Computed values

- MgTi₃C₂ (P6₃/mmc): r2SCAN density 3.87 g/cm³, cohesive energy 5.88 eV/atom, states at Fermi level 0.399 per eV per atom
- Pd₂C (P3̄1m): r2SCAN density 9.35 g/cm³, energy above competing phases 83 meV/atom, cohesive energy 5.19 eV/atom, states at Fermi level 0.62 per eV per atom
- TeO3 (Fddd): r2SCAN density 5.20 g/cm³, energy above competing phases 53 meV/atom, cohesive energy 3.58 eV/atom; vs lab value: TeO3 (R-3c): density 5.07 g/cm³
- Ru3O8 (Cmmm): r2SCAN density 5.68 g/cm³, energy above competing phases 59 meV/atom, cohesive energy 4.71 eV/atom, states at Fermi level 0.42 per eV per atom